Simulation summary

| compound | space group | system | functional | remark | WF [eV] |
|---|---|---|---|---|---|
| Pt4Au | - | (101)-oriented slab, parent-cubic {531} orientation, thickness of about 10 Å, with replacement of the outermost platinum by palladium | rev-vdW-DF2 | - | 5.15 |
| VB3(001) slab | C2/m | film 5.5 angstroms in thickness | r2SCAN | - | 4.42 |
| Ca7Pd2Au2(010) slab | Imm2 | film 7.6 angstroms in thickness | GAM | - | 3.03 |
| CaNiSi2 | - | (11-20)-oriented slab, thickness ≈ 8 Å, indices referred to the ordered cell, La substituted for the outermost Ca | HSE06 | - | 3.62 |
| TeSe2 | - | neutral Te vacancy in a sheet, 36-atom cell | PBEsol+D3 | - | 5.78 |
| Ta2MoS5Se | - | neutral V_Ta in a sheet, 36-atom supercell | PBEsol | doubtful | 5.77 |
| RbNbS3(010) slab | Cmc21 | film 12.1 angstroms in thickness | PBEsol | doubtful | 4.57 |
| Ir7Rh3(010) slab | C2/m | film 3.8 angstroms in thickness | PBEsol | - | 5.67 |
| TaWMo | - | (100) film, about 13 Å thick | r2SCAN | - | 4.21 |
| SrGa2Al(110) slab | Pnma | film 9.1 angstroms in thickness | r2SCAN | - | 3.51 |
| BaCaZn(110) slab | P4/mmm | film 5.5 angstroms in thickness | r2SCAN+SOC | - | 2.56 |
| CeTeCl | - | (001) film, about 8 Å thick, with Se for the outermost Te | PBEsol | - | 4.67 |
| LaPdGaAl2 | - | (100) film, about 9 Å thick ({100} on the underlying tetragonal axes), with Tl for the outermost Al | r2SCAN | - | 4.03 |
| Ag8In | I4/mmm | (100) surface, 17.3 Å film | HSE06 | - | 4.03 |
| SrNi4P2(100) slab | Cmmm | film 9.7 angstroms in thickness | WC | - | 3.72 |
| BaCuAlSi2(100) slab | I-4m2 | film 4.3 angstroms in thickness | PBEsol | - | 3.18 |
| Zr4Mn(101) slab | I4/m | film 8.9 angstroms in thickness | vdW-DF-C09 | - | 2.68 |
| Co3Si(100) slab | Pmmn | film 7.9 angstroms in thickness | r2SCAN+rVV10 | - | 4.91 |
| Fe4Pt4Ni(100) slab | I4/mmm | film 8.1 angstroms in thickness | LDA | - | 4.85 |
| AgSn2Sb(11-20) slab | R-3m | film 8.4 angstroms in thickness | r2SCAN+SOC | - | 4.29 |
| Fe2Pt2Ni5 | - | (100)-oriented slab, thickness ≈ 12 Å, indices referred to the ordered cell, Co substituted for the outermost Ni | PBEsol | - | 5.09 |
| MgMnAu2(110) slab | P4/mmm | film 9.1 angstroms in thickness | PBEsol | - | 4.28 |
| AsSeCl | - | neutral As_Se in a sheet, 36-atom supercell | PBEsol | - | 5.79 |
| YbCeSe3 | Cmcm | (110) surface, 11.4 Å film | PBEsol | - | 4.60 |